## RbPd2S2 (space group P-6m2, hexagonal)
HSEsol results
formation energy: -0.74 eV per atom

## Na2ZnCo2O5 (space group C2/m, monoclinic), compare: mixture
PBEsol against the same mixture results
energy in PBEsol above the mixture of its competing phases: 37 meV per atom

## Co3OF4 (space group Cmcm), double counting: following, kelvin: 600
PBEsol+DMFT at 600 K, paramagnetic results
gap of the paramagnet by DMFT: 5.0 eV
paramagnet's largest lasting local moment along one axis by DMFT: 2.9 μB
largest instantaneous local moment along one axis by DMFT: 2.94 μB

## TlAgPdBr6 (space group R3, rhombohedral)
r2SCAN+rVV10 results
volume: 27.3 Å³ per atom

## Ba2(BO3)(NO3) (space group Pmm2, orthorhombic)
r²SCAN results
calculated least direct gap: 0.79 eV

## Cs2HgS2 (space group I4/mmm)
r²SCAN results
volume: 43.4 Å³ per atom

## Ba4U2Sb3S3 (space group P-6m2, hexagonal)
r²SCAN results
density: 5.97 g/cm³
energy above competing phases: 44 meV/atom
cohesive energy: 4.58 eV/atom
states at Fermi level: 0.31 per eV per atom

## BiNbO4 (space group Pnc2, orthorhombic)
r²SCAN results
formation energy: -2.27 eV per atom

## K2TiWO6 (space group P4mm, tetragonal)
HSE06 results
magnetic moment: 0.00 μB per atom

## Li4CoO2F3 (space group R-3m, rhombohedral), nonmagnetic calculation
r2SCAN+rVV10 results
calculated least direct gap: 1.88 eV

## BaSrNbMoO6 (space group P4/nmm, tetragonal)
r²SCAN results
volume: 13.4 Å³ per atom

## BaPdS2 (space group Cmcm, orthorhombic)
optB86b-vdW results
magnetic moment: 0.00 μB per atom